{"formula": "Ir28Zn28B", "sg": "P3", "case": "(0001) surface", "xc": "RPBE", "remark": "on the B side of (0001), O next to B, H to B and Ir", "RPBE energy barrier for H2O dissociation from the molecularly adsorbed state [eV]": 0.30, "RPBE transition-state energy for H2O dissociation [eV]": -0.20}
{"formula": "zircon-type scandium(III) phosphate", "case": "(310) surface", "xc": "r²SCAN", "surface formation energy [J m⁻²]": 0.92}
{"formula": "CsKSn2O3", "sg": "R-3m", "case": "(10-17) surface", "xc": "r²SCAN", "surface formation energy [J m⁻²]": 0.34}
{"formula": "AsNdOZn", "sg": "P4/nmm, no. 129", "xc": "the study of doping limits (r2SCAN, against HSE06's band edges)", "p-type doping limit above the VBM [eV]": -0.80, "n-type doping limit (E_CBM − EF) [eV]": 0.54}
{"formula": "AlMn2Si", "sg": "I4/mmm, no. 139", "xc": "r²SCAN", "volume [Å3/atom]": 12.9}
{"formula": "HfP2Zn", "sg": "P3m1, no. 156", "xc": "HSE06", "calculated band gap [eV]": 0.00}
{"formula": "BeGeN40Si29", "sg": "P1, no. 1", "xc": "r²SCAN", "volume [Å3/atom]": 10.3}
{"formula": "Ag3LaS6Sb2", "sg": "R3, no. 146", "case": "Pd-for-Ag substitution", "xc": "r2SCAN+rVV10, against HSE06's band edges", "defect donor level below the conduction band edge [eV]": 1.89, "acceptor level position above Ev [eV]": 0.38, "depth of the deepest CTL from the closest band edge [eV]": 0.38, "peak position of the acceptor luminescence band [eV]": 0.93, "classical carrier capture barrier ΔEb [eV]": 0.31}
{"formula": "Cs4Ca3I10", "sg": "I4/mmm", "case": "(110) surface", "xc": "r2SCAN+rVV10", "surface formation energy [J m⁻²]": 0.26}
{"formula": "β-WB", "sg": "Cmcm", "xc": "r²SCAN", "net magnetic moment μ [Bohr magnetons per atom]": 0.00}
{"formula": "CdLiNaS4Sn", "sg": "P2/m, no. 10", "xc": "HSE06+D3", "calculated lowest direct bandgap [eV]": 1.48, "calculated band gap with SOC [eV]": 1.33, "density [g/cc]": 4.31, "signed distance to the hull of all other phases (positive above) [meV/atom]": 31}
{"formula": "GaO6Tm3", "sg": "Cmc21, no. 36", "xc": "r²SCAN", "volume [Å3/atom]": 12.6}
{"formula": "O32Sn7Sr16W", "sg": "P2/m, no. 10", "xc": "r2SCANh", "remark": "the magnetic order is undecided", "net magnetic moment μ [Bohr magnetons per atom]": 0.04}
{"formula": "indium metal", "sg": "P-6m2, no. 187", "measured": "In (I4/mmm): cohesive energy 244 kJ/mol (heat of atomization at 298 K); In (face-centred tetragonal, I4/mmm): density 7.31 g/cm³ (293 K)", "xc": "r2SCAN+rVV10", "density [g/cc]": 6.95, "signed distance to the hull of all other phases (positive above) [meV/atom]": 45, "atomization energy per atom [eV/atom]": 2.60, "density of states at the Fermi level [per eV per atom]": 0.47}
{"formula": "MnWZr", "sg": "Imma, no. 74", "case": "(110) surface", "xc": "r²SCAN", "surface formation energy [J m⁻²]": 2.65}
{"formula": "ScHf3N4", "sg": "Pm-3m", "xc": "r²SCAN", "net magnetic moment μ [Bohr magnetons per atom]": 0.00}
{"formula": "Bi2HfO12Sc2Sn", "sg": "Cmm2, no. 35", "xc": "HSE06", "calculated lowest direct bandgap [eV]": 2.79, "calculated band gap with SOC [eV]": 2.83}
{"formula": "Be4O5Sr", "sg": "P321, no. 150", "xc": "r²SCAN", "volume [Å3/atom]": 9.7}
{"formula": "Sr3SiO5", "sg": "P4/ncc", "xc": "r2SCAN+U, at the excited state's structure", "energy gap from the Ce³⁺ 5d level up to the bottom of the conduction band [eV]": 1.39}
{"formula": "PtSO4", "sg": "C2/c", "case": "(111) surface, on: cation", "xc": "r²SCAN", "CO adsorption energy at a metal or metalloid cation site [eV]": -3.15, "H2O adsorption energy at a metal or metalloid cation site [eV]": -2.11, "adsorption energy difference (CO minus H2O) at a metal or metalloid cation site [eV]": -1.05}
{"formula": "FePt2Sc", "sg": "I4/mmm, no. 139", "xc": "r²SCAN", "net magnetic moment μ [Bohr magnetons per atom]": 0.78}
{"formula": "HgLi2O4Si", "sg": "Pmn21, no. 31", "xc": "r²SCAN", "E_form [eV/atom]": -2.14}
{"formula": "Ba3O6Tb2", "sg": "P42/mnm, no. 136", "xc": "HSE06", "remark": "4f levels left out", "calculated band gap [eV]": 4.11}
{"formula": "Ag3VS4", "sg": "P-43n", "xc": "r2SCAN+rVV10", "volume [Å3/atom]": 20.6}